Compound  Space group  System  Method  Remark  Result
low-density amorphous InGaZnO4 (4.75 g/cm³)  -  Ga atom (bonded to 4 O; 3.99 Å from the defect) at an O vacancy (charge +2; the missing O was bonded to 1 Ga and 2 Zn; nearest metals Ga at 2.5 Å, Zn at 2.8 Å, Zn at 2.9 Å, In at 3.0 Å and Ga at 3.7 Å)  HSE06 on r2SCAN geometries  such values missed their lab check; a learned potential made the glass  quadrupole coupling C_Q of ⁷¹Ga 12.8 MHz
diamond cubic elemental silicon  Fd-3m  interstitial iron atom, charge +1, spin 3/2, about C3v symmetry, nucleus: Si with 4 Si at 2.35 to 2.39 Å and 1 Fe at 2.78 Å, 2.78 Å from the atom with the most spin, mean of 3 alike  DD-PBE0 on HSE06 geometries  the isotropic part lacks core polarization  isotropic ²⁹Si hyperfine coupling a -4.79 MHz; axial ²⁹Si hyperfine coupling b (A∥ = a + 2b) 0.78 MHz
the gas-phase reaction RhF6 → RhF4 + F2  -  -  r2SCAN+rVV10//PBE0-D3(BJ)  not checked against measurements  reaction enthalpy at 298 K 302.3 kJ/mol
W(N(CH3)2)2 adsorbed on Si-terminated tetragonal WSi2(112)  -  -  rev-vdW-DF2  this method missed its lab check  formation energy (against W(s), CH4(g), NH3(g) and H2(g)) 1.98 eV
the Σ67 (337)[1-10] symmetric tilt grain boundary in fcc Rh  -  -  PBEsol + Landauer transport  the same calculation in r2SCAN missed its lab check; a lower structure may exist  specific resistance 0.315 fΩ m²; mean electron reflection probability 42.3 %; Landauer conductance per area 1.342 ×10¹⁵ S/m²
CrB-type VB  Cmcm  -  r2SCAN  not checked against measurements  squared Drude plasma energy (along a) 12.3 eV²; squared Drude plasma energy (along b) 19.9 eV²; squared Drude plasma energy (along c) 19.5 eV²
amorphous InGaZnO_x (In/Ga/Zn molar ratio 3/1/2)  -  In atom (bonded to 5 O at 2.08 to 2.32 Å), pristine structure from quench run 2  HSE06 on r2SCAN geometries  such values missed their lab check, which had only other elements; a learned potential made the glass  quadrupole coupling C_Q of ¹¹⁵In 411 MHz
surface reaction CCHCHCHC_ads → CCHCCHC_ads + H_ads on single-crystal Co(0001)  -  -  r2SCAN+rVV10//rev-vdW-DF2  the same calculation in rev-vdW-DF2 missed its lab check; its magnetic state may differ from rev-vdW-DF2's  activation barrier from the adsorbed reactant 1.30 eV
layer of adsorbed NH on Si-terminated TiSi(210) (lattice parameters b < c < a)  -  0.97 nm² surface supercell  RPBE//rev-vdW-DF2  not checked against measurements  mean formation energy per adsorbate (1.0 per nm², against NH3(g) and H2(g)) -0.41 eV; mean formation energy per adsorbate (4.1 per nm², against NH3(g) and H2(g)) -0.33 eV; mean formation energy per adsorbate (6.2 per nm², against NH3(g) and H2(g)) -0.20 eV; mean formation energy per adsorbate (8.2 per nm², against NH3(g) and H2(g)) -0.17 eV; mean formation energy per adsorbate (9.2 per nm², against NH3(g) and H2(g)) -0.08 eV; mean formation energy per adsorbate (10.3 per nm², against NH3(g) and H2(g)) 0.00 eV
adsorbed AlF3 on W(110)  -  -  optB88-vdW//rev-vdW-DF2  the same calculation in rev-vdW-DF2 missed its lab check on binding energies  harmonic free energy of adsorption at 10 Pa (200 °C) -0.75 eV; harmonic free energy of adsorption at 10 Pa (300 °C) -0.50 eV; harmonic free energy of adsorption at 10 Pa (400 °C) -0.26 eV
amorphous SiO2 surface with an OH density of 4.1 nm⁻²  -  reaction O-H* + Hf(MeCp)2Me(OMe) → O-Hf(MeCp)2Me* + MeOH (Hf(MeCp)2Me(OMe) = methoxo(methyl)bis(methylcyclopentadienyl)hafnium) at a full inhibitor layer of bis(dimethylamino)dimethylsilane (bound by SiMe2(NMe2)2 + H* → SiC4H12N* + C2H7N; 2.1 per nm²), less one molecule per cell,, supercell area 1.45 nm², p_gas = 10 Pa  transition-state theory on ωB97M-V//r2SCAN+rVV10  not checked against measurements; one patch of a glass that a learned potential made; the reference layer relaxed to a lower form; the slab has a lower form; with estimated vibrations  Arrhenius activation energy of the reaction from the adsorbed state (250 °C) 0.64 eV; log10 of the rate constant of the reaction from the adsorbed state in s⁻¹ (250 °C) 5.0; log10 of the reverse rate constant in s⁻¹ (250 °C) 10.2; log10 of the reaction probability per collision (250 °C) -4.7
gas-phase oxidative addition Ru(chd)(CO)2 + NH3 → RuH(NH2)(chd)(CO)2  -  chd: 1,3-cyclohexadiene  transition-state theory with Eckart tunneling on ωB97M-V//ωB97X-D3(BJ)  this method missed its lab check on rates; part of the path wasn't followed, so the barrier may be higher; may be far slower at low pressure  log10 of the rate constant in cm³ molecule⁻¹ s⁻¹ (100 °C, high-pressure limit) -26.8; log10 of the rate constant in cm³ molecule⁻¹ s⁻¹ (200 °C, high-pressure limit) -24.1; log10 of the rate constant in cm³ molecule⁻¹ s⁻¹ (300 °C, high-pressure limit) -22.2; log10 of the rate constant in cm³ molecule⁻¹ s⁻¹ (400 °C, high-pressure limit) -20.9
reaction Co(tmeda)* → Co(CH3N(CH2)CH2CH2N(CH3)CH3)* + H* on Co/Si-terminated CoSi(100)  -  tmeda: tetramethylethylenediamine  r2SCAN+rVV10//rev-vdW-DF2  this method puts whole depositions too far uphill; the slab's lower magnetic state isn't used  reaction energy (each species adsorbed separately) -0.21 eV
monoclinic (P21/c) Hf0.5Zr0.5O2 with uncompensated vacancies on 3.12% of the O sites  -  clamped to the polar phase's (001) plane at 0% biaxial strain, in its own lowest orientation, one quasi-random Hf16Zr16O62 cell  r2SCAN+rVV10  -  volume per cation site 34.27 Å³; mean in-plane stress (positive if tensile) -0.6 GPa
amorphous Ga-Zn oxide (Ga:Zn = 5:1)  -  O atom (of a hydroxyl; neighbours Ga at 1.89 Å (which has 5 O), Ga at 1.90 Å (5 O); H at 1.004 Å; 1.0 Å from the defect) at interstitial H (charge +1; as a hydroxyl; nearest metals Zn at 2.4 Å, Ga at 2.6 Å, Ga at 2.6 Å, Zn at 2.8 Å and Zn at 2.8 Å)  LAK ΔSCF on r2SCAN geometries  a learned potential made the glass; without the cell's charged background, about 0.2 eV higher per unit of positive charge  core-level O 1s binding-energy shift (relative to its element's mean in the defect-free film) 0.86 eV
tetragonal barium titanium oxide  -  tin replacing titanium, chemical potentials referenced to the elemental phases  HSE06  the perfect host is probably unstable at 0 K; a hybrid suits this metal reservoir poorly; not checked against measurements  formation energy with Fermi level in mid gap 4.93 eV; most stable charge with Fermi level in mid gap 0.00 e; formation energy with Fermi level at valence band top (charge 0) 4.93 eV
a-SiO2 on a-InGaZnO4  -  added F atom (bonded to 1 Si at 1.58 Å; 2.1 Å into the amorphous SiO2 from the interface) at an O vacancy with added F (charge +1; 2.1 Å into the amorphous SiO2 from the interface) in a stack  r2SCAN ΔSCF on HSE06 geometries  atoms' shifts narrowly missed their lab check; one small model of the interface; includes a wider rearrangement of the stack; atoms move off their sites  core-level F 1s binding energy (from the valence band maximum of amorphous InGaZnO4, calibrated to one measured line) 684.98 eV
Ba-doped SrTiO3 perovskite (4 Ba replacing Sr per 8 f.u.)  -  one quasi-random cell, (001) film at -3% biaxial strain, space group P42mc, pseudocubic axes a ≤ b, single domain at 0 K and fixed strain  r2SCAN+rVV10 with PBEsol's Born charges and ε∞  this method missed its lab check; for one orientation of the dopants; the cell is polar, so this may be a frozen ferroelectric's response; r2SCAN+rVV10 missed a lab check of how strain shifts anatase's soft mode; omits the quantum motion that keeps real SrTiO3 non-polar  polarization induced by 1 MV/cm (normal to the film, in the softer sense) 1.95 μC/cm²; energy density stored at 1 MV/cm (normal to the film, in the softer sense) 0.98 J/cm³
gaseous CrS  -  name: chromium monosulfide  binary-encounter-Bethe (BEB) theory on Hartree-Fock orbitals with an ωB97M-V threshold  not checked against measurements; its ionization threshold is unsure; Hartree-Fock's electronic state may differ from DFT's; spin-contaminated  total electron-impact ionization cross section at 8 eV 0.0389 Å²; total electron-impact ionization cross section at 10 eV 0.422 Å²; total electron-impact ionization cross section at 12 eV 1.20 Å²; total electron-impact ionization cross section at 15 eV 2.57 Å²; total electron-impact ionization cross section at 20 eV 4.35 Å²; total electron-impact ionization cross section at 30 eV 6.38 Å²
hydroxylated wurtzite ZnO(0001), with 5.6 bridging OH per nm²  -  C atom (in CH4InO; bonded to 3 H and In) of the adsorbed product of the step O-InMe2* + H2O → O-InMe(OH)* + CH4 (earlier: InMe3 binds at O-H and loses Me as CH4), coverage 0.92 per nm²  PBEsol ΔSCF on r2SCAN+rVV10 geometries  not checked against measurements; the slab has an unscreened polarization field; the product may have lower forms  core-level C 1s binding-energy shift (relative to C bonded to 3 H and In in gaseous InMe3) -1.70 eV
an isolated pair of neutral K and Te atoms  -  lowest electronic state found, relative to the separate atoms  scalar-relativistic MP2  not checked against measurements  interaction energy (2 Å apart) 4.005 eV; interaction energy (2.2 Å apart) 1.048 eV; interaction energy (2.4 Å apart) -0.552 eV; interaction energy (2.6 Å apart) -1.363 eV
amorphous InGaZnO_x (In/Ga/Zn molar ratio 4/1/1)  -  O atom (neighbours Ga at 1.91 Å (which has 3 O), In at 2.20 Å (6 O), In at 2.22 Å (5 O), In at 2.31 Å (6 O); 2.61 Å from the defect) at an O vacancy holding one H (charge -1; as H on metal; the missing O was bonded to 2 In and 1 Ga; nearest metals In at 1.7 Å, In at 1.8 Å, In at 2.1 Å, In at 3.0 Å and In at 3.6 Å)  HSE06 on r2SCAN geometries  such values missed their lab check; a learned potential made the glass; it may ionize in a larger cell; metals trap two of the electrons, and in HSE06 such forms are almost never as stable as charge +1  quadrupole coupling C_Q of ¹⁷O -1.04 MHz; field-gradient asymmetry η 0.68
a free-standing (100) film of 6 cation layers cut from polar orthorhombic (Pca21) ZrO2  -  polar axis c, 1×2 cell, bare, doped with 1 Al for Zr and 1 interstitial H per 51 Å² cell, dopants in the second cation layer  one-shot HSE06 on r2SCAN+rVV10 orbitals and geometries  not checked against measurements; the doped film is only metastable  solution energy (taking up corundum and H2O and giving off monoclinic ZrO2) 0.430 eV per Al
Cu_6 on TiN(111) whose next N layer is fully replaced by O  -  lowest-energy structure lying parallel to the surface  r2SCAN+rVV10  an idealized termination; the flat form isn't level  shortest Cu-Cu distance within the cluster 2.28 Å; shortest distance to a surface O atom 1.92 Å; net Bader charge on the cluster 1.70 e; net Hirshfeld spin moment on the cluster 0.0 μB; adhesion energy against the free cluster frozen in this shape (positive if bound) 5.23 eV
reaction Ru(dmpd)2* → Ru(CH3C(CH2)CHC(CH2)CH2)(dmpd)* + H* on Ru(10-15)  -  dmpd: 2,4-dimethylpentadienyl  RPBE//rev-vdW-DF2  this method puts whole depositions too far uphill  reaction energy (each species adsorbed separately) -1.59 eV
4H-SiC  P63mc  Ni on C's site, 4H polytype, quasi-cubic (k) C site, charge +2, Ni relaxed off the site, like an interstitial beside a vacancy, no free-carrier scattering, 1e20 defects/cm³, 300 K, relaxation-time approximation  r2SCAN + T-matrix and Boltzmann transport  this method missed its lab check on dopants that give free carriers; the defect's scattering is probably a little low  phonon frequency (below which 50% of the heat is carried) 2.1 THz; phonon mean free path (below which 50% of the heat is carried) 1300 nm
Si₂Ge≡Ge• centre near the SiO2/relaxed Si0.25Ge0.75(001) interface  -  1.4 Å into the Si0.25Ge0.75 from interface 1, total charge 0, reaction: Ge• + H2 → Ge-H + H  HSE06  one path at one site in one model; the released atom ends up bonded, not free; this method missed its lab check  forward barrier 1.39 eV; reverse barrier 1.15 eV; reaction energy (final less initial state) 0.24 eV
gas-phase dissociative electron attachment e⁻ + Si(O)HMe → Si(O)H⁻ + CH3  -  -  CCSD(T)//ωB97X-D3(BJ)  not checked against measurements  thermochemical threshold energy at 0 K 1.56 eV
wurtzite gallium(III) nitride  -  complex of boron replacing gallium and an interstitial hydrogen atom, charge +1, atom: B with 3 N at 1.52 Å, part of the defect  r2SCAN ΔSCF  such values missed their lab check, which had only other elements  core-level B 1s binding-energy shift (relative to B on Ga's site at charge 0) 0.34 eV; initial-state part of the B 1s shift (relative to B on Ga's site at charge 0) 0.31 eV; final-state (screening) part of the B 1s shift (relative to B on Ga's site at charge 0) 0.03 eV
the reaction CHOH* → HCO* + H* on Si-terminated NiSi2(111)  -  -  rev-vdW-DF2  -  O-H distance in the transition state (breaking bond) 1.26 Å; magnitude of the transition state's imaginary frequency (rigid slab) 1219 cm-1; net Bader charge on the adsorbate in the transition state -0.73 e; zero-point correction to the forward barrier -0.19 eV
surface reaction AlHCl2_ads → AlHCl_ads + Cl_ads on single-crystal Ni(111)  -  -  optB88-vdW//rev-vdW-DF2  the same calculation in rev-vdW-DF2 missed its lab check; DFT didn't follow the whole path  activation barrier from the adsorbed reactant 0.03 eV; energy of the transition state relative to the gas-phase reactant -1.70 eV
amorphous In-Ga-Zn oxide (In:Ga:Zn = 2:2:1)  -  O atom (bonded to 3 In and 1 Zn; 2.77 Å from the defect) at interstitial H (charge -1; as H on metal; nearest metals Zn at 1.6 Å, In at 2.0 Å, In at 3.3 Å, Ga at 3.4 Å and In at 3.6 Å)  LAK on r2SCAN geometries  such values missed their lab check; a learned potential made the glass; usually not the lowest form at this charge; includes a lasting rearrangement of the glass  quadrupole coupling C_Q of ¹⁷O -2.90 MHz